DFT results

PBEsol ΔSCF on r2SCAN+rVV10 geometries run on amorphous SiO2 surface with Si-CH3 species at an areal density of 4.1 nm⁻², Al atom (bonded to 3 C, and to O of the surface) of intact adsorbed AlMe3, coverage 0.69 per nm² (remark: not checked against measurements; one small patch, and a learned potential made the glass; at best metastable, as a reacted form is lower) finished: Al 2p3/2 core-level shift vs. Al bonded to 3 C in gas-phase Al(CH3)3 = -2.11 eV
rev-vdW-DF2 run on the sublimation 1/2 Re2(CO)10(s) → ReC5O5(g), molecular crystal, space group C2/c, 2 formula units per primitive cell (remark: this method missed its lab check on differences between like compounds) finished: ZPE correction to the sublimation energy = -4.8 kJ mol⁻¹
rev-vdW-DF2//r2SCAN+rVV10 run on initially bare TiN(100), after adsorbing 8.4 Br per nm², reaction HBr(g) → Br(surface) + 1/2 H2(g), 0.71 nm² cell (remark: not checked against measurements) finished: mean energy of reaction for building up this coverage from zero = -1.20 eV
RPBE on r2SCAN geometries run on TiC (titanium carbide) in Fm-3m, migration of the magnesium interstitial (remark: not checked against measurements) finished: migration barrier in all three dimensions = 2.38 eV, formation energy of the highest transition state for Mg migration, referenced to bulk Mg = 9.41 eV, energy cost of the true interstitial over the most stable form, where it replaces a host atom on its site = 1.22 eV, interstitial migration energy Em along a path that never takes a substitutional site = 1.16 eV